DFT results

B2PSb [R3m] (+2% strain along [11-20], no Poisson relaxation) was studied in r2SCAN, where its mean nearest-neighbour distance equals 2.056 angstrom, its shortest bond length from Sb to its first coordination sphere equals 2.182 angstrom and its d_max from Sb to its first coordination shell equals 2.297 angstrom. Ga3Al2P2Bi3 [R3m] (lattice parameters set to Ga3Al2P2Sb3 values) was studied in r2SCAN, where its mean nearest-neighbour distance equals 2.472 angstrom and its average nearest-neighbor distance at the 4-coordinate Bi site equals 2.628 angstrom. BaScCuSe3 [Cmcm] (lattice parameters set to BaScCuS3 values) was studied in r2SCAN, where its mean nearest-neighbour distance equals 2.540 angstrom and its mean distance between the Se site and its first-shell neighbors equals 2.458 angstrom. Within r2SCAN, AuIn5S4Se4 [P-42m] (on the lattice of AgIn5S4Se4) is found to have a mean nearest-neighbour distance of 2.541 angstrom and an average nearest-neighbor distance at the 4-coordinate Au site of 2.620 angstrom. CuAlSTe [Cc] (+3% biaxial strain parallel to (001), zero out-of-plane strain) was studied in r2SCAN, where its mean nearest-neighbour distance equals 2.417 angstrom, its shortest bond length from Te to its first coordination sphere equals 2.641 angstrom and its d_max from Te to its first coordination shell equals 2.657 angstrom. Within r2SCAN, MgPt2Ni [Cmmm] (+2.25% shear strain between [010] and [100]) is found to have a mean nearest-neighbour distance of 2.652 angstrom, a shortest bond length from Mg to its first coordination sphere of 2.652 angstrom and a d_max from Mg to its first coordination shell of 2.821 angstrom. Rb2ZrClI3Br2 [Cm] (+3% uniaxial strain along [001], other dimensions held) was studied in r2SCAN, where its mean nearest-neighbour distance equals 2.873 angstrom, its shortest bond length from Zr to its first coordination sphere equals 2.456 angstrom and its d_max from Zr to its first coordination shell equals 2.901 angstrom. Cr2SiMoC4 [P3m1] (on the lattice of Ti2SiMoC4) was studied in r2SCAN, where its mean nearest-neighbour distance equals 1.985 angstrom and its average nearest-neighbor distance at the 4-coordinate Cr site equals 2.007 angstrom.